DFT results

* Cd2O3H2 [P-3m1, trigonal]: HSE computed energy band gap 2.20 eV
* MgNaP [P4/nmm, tetragonal]: DD-RSH-CAM computed energy band gap 2.79 eV
* LuInGa2O6 [P-1]: DD-r²SCANH with spin-orbit coupling computed energy band gap 5.32 eV
* BiLa2O4Cl [P4mm, tetragonal]: HSE computed energy band gap 2.82 eV
* Y2CoCH2 [Immm, orthorhombic]: r²SCAN computed energy band gap 0.00 eV
* KLaF4 [P4/mmm]: r²SCAN computed energy band gap 7.16 eV
* ilmenite-type TlSbO3 [R-3, rhombohedral]: HSE computed energy band gap 3.26 eV
* Cs2PdSe2 [Immm]: DD-r²SCANH with spin-orbit coupling computed energy band gap 2.22 eV